bilayer of GaSe-type Ga2SeTe (Te-Ga-Ga-Se from the bottom) on ZrSe2 midway between AbC AbbA and AbC BccB stacking, anion positions in capital letters, lowest plane first, strained to remove the lattice mismatch by LDA (remark: not checked against measurements; rough, as the gap is nearly or fully closed) => energy relative to AbC AbbA stacking 30.72 meV per unit cell, interlayer spacing d (between the facing atomic planes) 3.195 angstrom, electrostatic potential jump from the vacuum below to the vacuum above 163.0 mV
a bilayer of GaSe-type GaInS2 (S-In-Ga-S from the bottom) on ZrS2 in AbC BccB stacking, sites lettered from the bottom, anions in capitals, strained to a common lattice by HSE06-D3(BJ) on r2SCAN+rVV10 geometries (remark: not checked against measurements; sensitive to the layer spacing, which this method didn't relax) => energy relative to AbC AbbA stacking 16.98 meV per unit cell
a bilayer of GaSe-type GaInSe2 (Se-In-Ga-Se from the bottom) on ZrSe2 in AbC BccB stacking, sites lettered from the bottom, anions in capitals, strained to a common lattice by LDA (remark: not checked against measurements) => energy relative to AbC AbbA stacking 23.19 meV per unit cell, interlayer spacing d (between the facing atomic planes) 2.999 angstrom, electrostatic potential jump from the vacuum below to the vacuum above 286.5 mV, interlayer shear frequency ωS in the rigid-layer model 10.4 cm⁻¹, layer-breathing phonon frequency with the layers treated as rigid 29.2 cm⁻¹
a bilayer of GaSe-type Ga2SeTe (Se-Ga-Ga-Te from the bottom) on SnSe2 in AbC CaaC stacking, sites lettered from the bottom, anions in capitals, strained to a common lattice by optB86b-vdW (remark: not checked against measurements; rough, as the gap is nearly or fully closed; sensitive to the choice of valence shells) => energy relative to AbC AbbA stacking 94.96 meV per unit cell, interlayer spacing d (between the facing atomic planes) 3.819 angstrom
bilayer of GaSe-type GaInS2 (S-Ga-In-S from the bottom) on HfSe2 in AbC CaaC stacking, anion positions in capital letters, lowest plane first, strained to remove the lattice mismatch by HSE06-D3(BJ) on r2SCAN+rVV10 geometries (remark: not checked against measurements; sensitive to the layer spacing, which this method didn't relax) => energy relative to AbC AbbA stacking 121.46 meV per unit cell
parallel bilayer of GaSe-type AlSe on HfSe2 midway between AbC AbbA and AbC BccB stacking, anion positions in capital letters, lowest plane first, strained to remove the lattice mismatch by rev-vdW-DF2 (remark: not checked against measurements; sensitive to the choice of valence shells) => energy relative to AbC AbbA stacking 22.64 meV per unit cell, interlayer spacing d (between the facing atomic planes) 3.273 angstrom